Calculated properties

Q: What does transition-state theory on optB88-vdW//r2SCAN+rVV10 give for MoCl5 adsorbed on a full inhibitor layer of methanesulfonic acid (bound by MeSO3H → CH3SO3* + ½ H2; 5.6 per nm²) on pristine (100) surface of TiN (at a gas pressure of 10 Pa, in a 1.78 nm² simulation cell) (remark: not checked against measurements; the adsorbed precursor is ionized, so this holds only at about one per cell; with estimated vibrations)?
A: The log10 of the equilibrium fractional coverage by the intact molecule at 400 °C, ignoring reactions is -6.1.

Q: What does transition-state theory on optB88-vdW//r2SCAN+rVV10 give for tris(acetylacetonato)ruthenium adsorbed on Cu (111), bare (at a gas pressure of 10 Pa, in a 1.48 nm² simulation cell) (remark: not checked against measurements; a lower, reacted state exists)?
A: The log10 of the equilibrium fractional coverage by the intact molecule at 250 °C, ignoring reactions is -9.8.